Simulation summary

According to revPBE, cotunnite-type SnCl2 [Pnma] (remark: it relaxed far from the starting structure) has a formation energy per atom of -1.0 eV per atom. When it is measured, the formation enthalpy is -325.1 kJ/mol (298 K). According to r2SCAN, 1T-SnSe2 [P-3m1] has a formation energy per atom of -0.4 eV per atom. When it is measured, the formation enthalpy is -124.7 kJ/mol (298 K). At the PET-OMat (a learned potential that was trained on PBE), at its own relaxed structure and not DFT's level, zinc-blende ZnSe [F-43m] shows a formation energy per atom of -0.7 eV per atom. In experiments on it, the formation enthalpy is -38 kcal/mol (298 K). According to HSE06, α-SnS has a formation energy per atom of -0.4 eV per atom. In the lab, it shows a formation enthalpy of -100 kJ/mol (298 K).